According to one-shot HSE06 on r²SCAN+rVV10 orbitals and geometries, a free-standing (001) film of 6 cation layers cut from monoclinic (P21/c) ZrO2 (2×1 cell, bare, doped with 1 Zn for Zr and 1 O vacancy per 54 Å² cell, dopants in the middle layers) (remark: not checked against measurements; the doped film is only metastable) has a solution energy (taking up wurtzite ZnO and giving off monoclinic ZrO2) of 1.637 eV per Zn. At the harmonic transition-state theory on RPBE//rev-vdW-DF2 level, conversion of the ring species cyclo[CH(O)CH2CH2CHCHCH2CH2CH]* to cyclo[C(O)CH2CH2CHCHCH2CH2CH]* with release of H* onto Pt(111) (remark: the barrier may be far too high, as the top wasn't joined to the reactant; no saddle, as the path falls straight to the products) shows a log10 of the forward rate constant in s⁻¹ (200 °C) of 11.7, a log10 of the forward rate constant in s⁻¹ (300 °C) of 12.0, a log10 of the forward rate constant in s⁻¹ (400 °C) of 12.3 and a log10 of the backward rate constant in s⁻¹ (300 °C, per site at unit coverages) of 2.4. At the r²SCAN molecular dynamics level, one impact of a neutral 25 eV Ar atom on H-terminated Si(100)-(2×1) with 6.8 H per nm² replaced by Cl (incident along the surface normal, on a trajectory passing 1.95 Å from the Cl atom 1.9 Å above the top and 1.23 Å from the Si atom 2.5 Å below the top, substrate at 0 K) (remark: one trajectory, not a mean) shows a kinetic energy of the atoms that stay (at the run's end, after 700 fs) of 4.67 eV, a gain in potential energy (at the run's end, after 700 fs) of 7.76 eV and an energy carried off by the damping that stands for the surrounding solid (at the run's end, after 700 fs) of 11.59 eV. According to r2SCAN meta-GGA, vacancy-mediated migration of Na in iridium oxide (P4_2/mnm) (Ir-site substitutional–vacancy pair, vacancy also on the Ir site) (remark: a structure wasn't relaxed in its final electronic state) has a Bader charge of Na (in the lowest state) of 0.86 e, a magnetic moment of Na (in the lowest state) of 0 μB, a relaxation volume (in the lowest state) of -0.5 Å³ and a shortest Na-O distance (in the lowest state) of 2.08 Å.